We ran r²SCAN+rVV10 + harmonic transition-state theory on rescaled rev-vdW-DF2 geometries and vibrations on indiffusion of atomic oxygen at the aluminum/cobalt-terminated CoAl(110) surface (1.5 × 10¹⁴ O atoms/cm², migration from the most favorable site no deeper than 2.15 Å to the most favorable one 2.15–4.3 Å deep) (remark: not checked against measurements; the slab may have a lower magnetic state) and found that its log10 of the rate constant in s⁻¹ (200 °C) is 4.2, its log10 of the rate constant in s⁻¹ (300 °C) is 5.8 and its log10 of the rate constant in s⁻¹ (400 °C) is 6.8.
When Pca2₁ Hf0.5Zr0.5O2 with 3.12% Te on the cation sites (no applied stress, one SQS realization with cell contents Zr16Hf15TeO64) is calculated with HSE06 hybrid DFT (remark: not checked against measurements), the Hill bulk modulus is 209 GPa and the Hill shear modulus is 111 GPa.
When the isolated neutral Na–K diatomic system (different orbitals for different spins, lowest state found) is calculated with scalar-relativistic LDA (remark: unlike r2SCAN's), the net number of unpaired spins (0.35 Å apart) is 0.00 and the net number of unpaired spins (0.7 Å apart) is 0.00.
We ran r²SCAN+rVV10 on a free-standing (111) slab of polar orthorhombic (Pca21) Hf0.5Zr0.5O2 with 5 cation layers ([001] polar axis, Hf and Zr on alternating atomic planes, adsorption of 3 H2O per face plus transfer of 1 H⁺ from the positive to the negative face in each 45 Å² cell) (remark: not checked against measurements) and found that its mean bond length of O bound to 3 cations (at the polarization's negative face) is 2.13 Å, its mean Bader charge of O bound to 3 cations (at the polarization's negative face) is -1.33 e, its mean bond length of O bound to 4 cations (at the polarization's negative face) is 2.17 Å, its mean Bader charge of O bound to 4 cations (at the polarization's negative face) is -1.34 e, its mean bond length of OH bound to 1 cation (at the polarization's negative face) is 2.15 Å and its mean Bader charge of OH bound to 1 cation (at the polarization's negative face) is -0.70 e.
We ran r²SCAN+rVV10//rev-vdW-DF2 on CHC* dissociation to C2* + H* on O/Ru(0001) with 3.9 O atoms/nm² (cell cross-section 1.02 nm^2) (remark: the same calculation in rev-vdW-DF2 missed its lab check on clean surfaces' barriers; the layer rearranges into a higher form than its reference, and a lower one may exist) and found that its activation barrier from the adsorbed reactant is 1.47 eV, its reverse activation barrier from the separately adsorbed products is 0.75 eV and its energy of the transition state less that on the clean surface, both relative to the gas is 0.91 eV.
We ran LAK on r²SCAN geometries on an O atom (bonded to 2 In and 1 Zn; to 3 In without the defect; 3.84 Å from the defect) at interstitial H (charge +1; as a hydroxyl; nearest metals Zn at 2.3 Å, Zn at 2.4 Å, In at 2.6 Å, In at 2.6 Å and In at 2.8 Å) in a-InGaZnO (In:Ga:Zn = 3:1:2) (remark: such values missed their lab check; a learned potential made the glass) and found that its quadrupole coupling C_Q of ¹⁷O is 4.08 MHz.
We ran PBEsol on r²SCAN+rVV10 geometries on a free-standing (001) slab of polar orthorhombic (Pca21) HfO2 with 6 cation layers (polar axis c, with 1 × (O²⁻ added on the positive face and O²⁻ taken off on the negative face) per 26 Å² cell, faces named by its polarization as cut) (remark: not checked against measurements) and found that its energy of the crystal that it was cut from relative to the bulk monoclinic (P21/c) phase is 60.0 meV per cation.
When gaseous AsMe2(NCO) (name: (isocyanato)dimethylarsine) is calculated with ωB97X-D3(BJ), the zero-point energy is 2.402 eV.